How well do first-principles methods describe YbTl3 (Pm-3m)?

Formation energy: calculated: r2SCAN -0.286 eV/atom; SevenNet-l3i5 (machine-learned potential) -0.279 eV/atom; r2SCAN+rVV10 -0.369 eV/atom | expt.: -26.21 kcal/mol, or -0.2841 eV/atom (formation enthalpy, AuCu3 type, 298 K, DTA)